First-principles data

orthorhombic Bi2ClF5 [Immm] | r2SCAN+rVV10 | density ρ 7.28 g cm⁻³ | energy relative to competing phases 20 meV atom⁻¹ | cohesive energy (E_coh) 3.77 eV atom⁻¹
hexagonal Hf3GaC2 [P63/mmc] | r²SCAN | volume per atom 15.0 Å³ per atom